- Ag(001) on AlPO4(10−12) (berlinite structure): r²SCAN+rVV10 with HSE06 band edges electron barrier 3.03 eV
- Ru(0001) bonded to LaScO$_3$(010) (orthorhombic perovskite structure): r²SCAN+rVV10 with HSE06 band edges electron barrier 3.00 eV
- P42/mnm IrO2(101) on P-62m CaAgAs(10-10): r²SCAN+rVV10 with HSE06 band edges (remark: this method failed a lab check: a barrier's change between two metals on one substrate) electron barrier 0.16 eV, hole barrier -0.10 eV
- MnPt(110) [P4/mmm]/Bi$_2$In$_4$S$_9$(001) [P2$_1$/m] interface: r²SCAN+rVV10 with HSE06 band edges (remark: this method failed a lab check: a barrier's change between two metals on one substrate) electron barrier 0.24 eV
- 1L Bi$_2$Te$_3$ in contact with IrO$_2$(110): r²SCAN+rVV10 with HSE06 band edges (remark: the sheet didn't stay whole; this method failed a lab check: a barrier's change between two contacts, against spectra) electron barrier -0.35 eV, hole barrier 0.788 eV
- CuS(0001) [P6$_3$/mmc]/AlF$_3$(10$\bar{1}$1) [R$\bar{3}$c] interface: r²SCAN+rVV10 with HSE06 band edges (remark: this method failed a lab check: a barrier's change between two metals on one substrate) electron barrier 2.35 eV, hole barrier 8.39 eV
- NdHg(100) [Pm$\bar{3}$m]/ZnAs(010) [Pbca] interface: r²SCAN+rVV10 with HSE06 band edges (remark: this method failed a lab check: a barrier's change between two metals on one substrate; 4f levels left out) electron barrier 0.41 eV, hole barrier 0.50 eV
- 1L PbI$_2$ in contact with PdTe$_2$: r²SCAN+rVV10 with HSE06 band edges (remark: this method failed a lab check: a barrier's change between two contacts, against spectra) electron barrier 0.389 eV